DFT results

compound, symmetry, functional, average hole effective mass (HSE06) [m_0]
ZnAl2GeN4, Pmn2_1, "HSE06 with spin-orbit coupling where it matters, averaged at 300 K, over all directions", 1.68